With PBEsol, we obtain for Ir3Ge [Fm-3m] a wavenumber of the lowest-lying optical phonon at the Brillouin zone centre (negative if imaginary) of -75.17 1/cm. Calculations on AcFeO₆I [P312] with SevenNet-0 (machine-learned potential) yield a volume of 15.3 A^3/atom.